(10-10)-oriented AlN whose outermost Al atoms each carry one NH2 and whose outermost N atoms each carry one H, Cl atom (bonded to Si; one of 2 alike) of intact adsorbed SiCl4, 1.08 nm⁻² coverage / PBEsol ΔSCF on r2SCAN+rVV10 geometries (remark: not checked against measurements) / Cl 2p3/2 core-level shift (CLS) from the line of Cl bound to Si in gas-phase SiCl4: -4.53 eV
InGaZnO4 with an amorphous structure, reaction Zn-O + HBr → Zn-Br + H-O of one molecule with one Zn-O bond, at one 1.97 Å bond picked for a low product, with the attacked Zn bonded to 4 O, and the leaving O to 2 Zn and 2 In at angles of 84°, 113° and 166° to the bond, in the product / r2SCAN+rVV10 (remark: a learned potential made the glass; other bonds change too; the molecule falls apart with no barrier; the attacked bond doesn't fully break) / distance between the attacked Zn and the leaving O: 2.13 Å / Zn–Br_mol distance at the attacked Zn: 2.72 Å / Br–H distance (Br from the molecule, H the transferred atom): 2.96 Å / distance between the leaving O and the transferred H: 0.99 Å